Calculated properties

compound & symmetry & system & method & remark & result \\
\hline
monoclinic Sn$_{3}$GeSi$_{2}$ & Cm, no. 8 & neutral antisite Ge on the Sn sublattice (GeSn) (next to 1 Ge and 3 Sn), 36 atoms/cell & HSE06 & - & density of states within about 0.4 eV of the Fermi level 0.026 states/eV per atom \\
tetragonal Ni$_{2}$PdTiGe$_{2}$ & P4mm, no. 99 & Ga atom occupying a Ge lattice site (GaGe) (next to 4 Ni, 4 Pd and 1 Ti), sublattice concentration 1/8 & optB88-vdW & - & density of states within about 0.4 eV of the Fermi level 0.917 states/eV per atom; net spin moment of the cell 0.027 μB; largest spin moment on one atom 0.003 μB \\
hexagonal AlTi$_{2}$(10$\bar{1}$0) slab & P$\bar{6}$2m, no. 189 & 17.3-Å-thick slab & SG4 & doubtful: it includes the strain energy of another functional's geometry & surface energy 1.97 J/m² \\
KZn4P3 & R-3m & (11-20) surface, 6.0 Å film & r2SCAN+rVV10 & - & ionization potential 4.45 eV \\